At the rev-vdW-DF2 level, rock-salt ScS in Fm-3m shows a density of states within about 0.4 eV of the Fermi energy of 0.545 states/eV per atom.
At the r²SCAN level, tetragonal VPd in P4/nmm, #129 shows a density of states within about 0.4 eV of the Fermi energy of 0.956 states/eV per atom and a highest Γ-point phonon frequency of the simulation cell of 267.7 cm-1.
According to r2SCAN+rVV10, orthorhombic MgIn3Sc4Ni2 in Amm2, #38 has a density of states within about 0.4 eV of the Fermi energy of 0.642 states/eV per atom and an enthalpy of mixing ΔH_mix from the I4/mmm end members Mg2Sc2Ni and In2Sc2Ni of -49.50 meV atom⁻¹.
At the GFN1-xTB (tight binding) level, Ge13C in I-4m2 (-1% biaxial strain in the (001) plane) shows a density of states within about 0.4 eV of the Fermi energy of 0.101 states/eV per atom, an E(ε) − E(0) of 1.748 meV atom⁻¹ and a mean in-plane stress (negative in compression) of -1.226 GPa.
According to SOGGA11, trigonal HfNb3Si2C6 in P3m1, #156 (lattice parameters set to HfTi3Si2C6 values) has a density of states within about 0.4 eV of the Fermi energy of 0.379 states/eV per atom.
According to PBEsol, triclinic ordered Au5Sn0.5Ge0.5 in P-1, #2 has a density of states within about 0.4 eV of the Fermi energy of 0.325 states/eV per atom, a highest Γ-point phonon frequency of the simulation cell of 136.7 cm-1 and an enthalpy of mixing ΔH_mix from the C2/m end members Au5Ge and Au5Sn of -0.386 meV atom⁻¹.
According to r2SCAN+D3(BJ), tetragonal Cs2NbF4 in I4/mmm, #139 has a density of states within about 0.4 eV of the Fermi energy of 0.751 states/eV per atom.
According to LDA+SOC, La2Cr4SiGe3C2 in I4mm has a density of states within about 0.4 eV of the Fermi energy of 0.828 states/eV per atom, a largest local magnetic moment (spin contribution) of 0.894 μ_B and a maximum absolute site-resolved orbital moment m_orb of 0.001 μ_B.